Calculated properties

With HSE06+D3(BJ), we obtain for C26H17I2NO4 (space group No. 2) a calculated minimum direct band gap of 3.893 eV.
Calculations on β-gallium(III) selenide (+3.6% shear strain between [100] and [010]) with sX-LDA yield a calculated minimum direct band gap of 1.752 eV. Experimentally, unstrained Ga2Se3 (β, Cc) has a band gap of 1.98 eV (300 K, electrical).
With PBEsol, we obtain for chalcopyrite silver gallium sulfide (space group No. 122) (-1.6% biaxial strain in the (110) plane) a calculated minimum direct band gap of 1.016 eV. Experimentally, unstrained AgGaS2 (I-42d) has a band gap of 2.7 eV.
With HSE06, we obtain for GeSb4S7 (space group P-3m1) (+0.75% biaxial strain in the (0001) plane) a calculated minimum direct band gap of 0.777 eV.